r2SCAN run on La1 N2 P1 (space group C2/c) finished: D_calc = 4.70 g cm⁻³, energy above the convex hull of competing phases = 199 meV per atom, cohesion energy = 5.39 eV/atom
HSE06 run on Br6 Hf1 Mn1 (space group P-31c) finished: theoretical bandgap energy = 3.82 eV
r2SCAN run on Al5 Cu1 (space group P4/mmm) finished: magnetic moment per atom = 0.00 μ_B/atom
r2SCAN+rVV10 run on Ag2 Ge1 Hg1 Se1 Te3(010) (space group Cm) finished: γ_surf = 0.45 J m⁻²
HSE06 with spin-orbit coupling run on Bi1 In1 Sr1 (space group P4/nmm) finished: theoretical bandgap energy = 0.00 eV
PBEsol run on SrBi2O6 (space group P-31m) finished: formation energy = -1.43 eV/atom
r2SCAN+rVV10 run on Cu2 Se3 Si1 Te1 Zn1 (space group Cm) finished: minimum site-exchange energy of two unlike atoms = 0.16 eV
r2SCAN run on ZrCuSiAs-type LaZnAsO (space group P4/nmm) finished: D_calc = 6.43 g cm⁻³, energy above the convex hull of competing phases = -130 meV per atom, cohesion energy = 4.86 eV/atom
r2SCAN run on Al3 Gd1 Pd2(11-21) (space group P6/mmm) finished: γ_surf = 1.56 J m⁻²
r2SCAN run on La2 N3 Zr1 (space group P-3m1) finished: magnetic moment per atom = 0.00 μ_B/atom
r2SCAN+rVV10 run on NaCl-type NdSe finished: D_calc = 7.06 g cm⁻³, energy above the convex hull of competing phases = -71 meV per atom, N(E_F) = 0.48 per eV per atom
r2SCAN run on B1 Be1 Zr1(11-22) (space group P-6m2) finished: γ_surf = 2.76 J m⁻²